compound; space group; system; method; remark; result
β-Ga2O3; C2/m; pair made of a Zr dopant on a Ga site and a Ca dopant on a Ga site, charge +1, spin 1/2, on the Ga site with 6 O at a mean 2.00 Å and the Ga site with 6 O at a mean 2.00 Å, about C1 symmetry, nucleus: Zr with 6 O at 1.96 to 2.18 Å, part of the defect, 5.15 Å from the atom with the most spin; DD-PBE0 on HSE06 geometries; -; "⁹¹Zr quadrupole coupling constant C_Q 12.2 MHz; N↑ − N↓ in the atom's Voronoi cell 0.000 electrons"
ordered Hf0.5Zr0.5O2; Pc; pair made of a Si dopant on a Hf site and a N dopant on an O site, polar orthorhombic phase, Hf and Zr in alternate (001) planes, charge 0, spin 1/2, on the O site with 2 Hf and 1 Zr at a mean 2.11 Å, about C1 symmetry, nucleus: Zr with 6 O at 2.11 to 2.31 Å and 1 N at 2.32 Å, 2.32 Å from the atom with the most spin; DD-PBE0 on HSE06 geometries; this charge is never the stable one; "⁹¹Zr quadrupole coupling constant C_Q -31.6 MHz; N↑ − N↓ in the atom's Voronoi cell -0.007 electrons"
monoclinic ZrO2; P2_1/c; pair made of a N dopant on an O site and a N dopant on an O site, charge +2, spin 1, on the O site with 3 Zr at a mean 2.09 Å and the O site with 3 Zr at a mean 2.09 Å, about C1 symmetry, nucleus: Zr with 5 O at 2.03 to 2.17 Å and 2 N at 2.23 to 2.38 Å, 2.23 Å from the atom with the most spin; r2SCAN on HSE06 geometries; "the ground state is unsure; the sign means little, as η is near 1"; ⁹¹Zr quadrupole coupling constant C_Q 40.4 MHz
zircon (ZrSiO4); -; pair made of H in an interstitial position and a F dopant on an O site, charge -1, spin 1/2, about C1 symmetry, nucleus: Zr with 7 O at 2.19 to 2.35 Å and 1 F at 2.30 Å, with the most spin; r2SCAN on HSE06 geometries; not checked against measurements; ⁹¹Zr quadrupole coupling constant C_Q -39.9 MHz